crystal & symmetry & theory & conduction-band effective mass [m_e] \\
\hline
tetragonal SnCd2Se4 & I-4 & r2SCAN+rVV10 & 0.15 \\
PbLuCuSe3 & Cmcm & r2SCAN & 0.50 \\
monoclinic ZrS3 & P2_1/m & r2SCAN+rVV10 & 0.83 \\
rhombohedral Sn2CdMgO6 & R3 & r2SCAN & 0.26 \\